Task: estimate the r2SCAN on HSE06 geometries result for N on Ga's site in wurtzite GaN in P63mc (charge +1, spin 1/2, about C3v symmetry, nucleus: Ga with 4 N at 1.93 to 1.94 Å, 4.9 Å from the atom with the most spin) (remark: rough, as it's sensitive to the k-mesh; the isotropic part lacks core polarization; in a test radical the isotropic part was over 25% off the all-electron value).
Answer: gallium-69 contact hyperfine constant 9.08 MHz and Ga-69 dipolar hyperfine constant A<sub>dip</sub> (A∥ = A<sub>iso</sub> + 2A_dip) 0.76 MHz

Task: estimate the r2SCAN on HSE06 geometries result for the C<sub>O</sub>–N<sub>O</sub> pair in beta-gallium oxide (charge 0, spin 1/2, on the O site with 3 Ga at a mean 1.87 Å and the O site with 3 Ga at a mean 1.87 Å, about Cs symmetry, nucleus: Ga with 5 O at 1.94 to 2.10 Å and 1 N at 2.06 Å, 2.94 Å from the atom with the most spin) (remark: this charge is never the stable one; the isotropic part lacks core polarization; in a test radical the isotropic part was over 25% off the all-electron value).
Answer: gallium-69 contact hyperfine constant -23.7 MHz and Ga-69 dipolar hyperfine constant A<sub>dip</sub> (A∥ = A<sub>iso</sub> + 2A_dip) -0.55 MHz

Task: estimate the r2SCAN on HSE06 geometries result for a H<sub>i</sub> center in zinc-blende gallium arsenide in F-43m, no. 216 (charge 0, spin 1/2, about C3v symmetry, nucleus: Ga with 1 H at 1.68 Å and 3 As at 2.43 Å, 3.39 Å from the atom with the most spin) (remark: this charge is never the stable one; the isotropic part lacks core polarization; in a test radical the isotropic part was over 25% off the all-electron value).
Answer: gallium-69 contact hyperfine constant 978 MHz and Ga-69 dipolar hyperfine constant A<sub>dip</sub> (A∥ = A<sub>iso</sub> + 2A_dip) 61.6 MHz

Task: estimate the HSE06 hybrid DFT result for Pt on Ga's site in InGaZnO4 in P2/m (Ga and Zn ordered in rows, charge +2, spin 1/2, about C1 symmetry, nucleus: Ga with 5 O at 1.85 to 2.17 Å, 3.45 Å from the atom with the most spin) (remark: the isotropic part lacks core polarization).
Answer: gallium-69 contact hyperfine constant 22.4 MHz and Ga-69 dipolar hyperfine constant A<sub>dip</sub> (A∥ = A<sub>iso</sub> + 2A_dip) 7.11 MHz